Computed values

When the initial uptake of PH3 with no inhibitor on bare Si(100), with buckled dimers (p(2×2)) versus amorphous Si3N4 with 4.3 NH2 and 4.3 NH per nm² (p_precursor = 10 Pa) is calculated with transition-state theory on r2SCAN+rVV10 (no better than guessing on published processes) (remark: this method missed its lab check on sticking probabilities; first steps on ideal surfaces, not a film's selectivity; one patch of a glass that a learned potential made; the limits are for a further step that takes 1 s or no time; the slab has a lower form; this approach missed its lab check on selectivity; uptake on Si3N4 may be too low; uptake on bare Si may be too low), the log10 relative uptake rate (bare Si vs. Si₃N₄, 400 °C, lower limit) is 9.8, the log10 relative uptake rate (bare Si vs. Si₃N₄, 500 °C, lower limit) is 7.5, the log10 relative uptake rate (bare Si vs. Si₃N₄, 600 °C, lower limit) is 5.3, the upper limit of log10 selectivity (ratio of uptake rates) for bare Si over Si₃N₄ at 400 °C is 16.8, the upper limit of log10 selectivity (ratio of uptake rates) for bare Si over Si₃N₄ at 500 °C is 16.7 and the upper limit of log10 selectivity (ratio of uptake rates) for bare Si over Si₃N₄ at 600 °C is 15.9.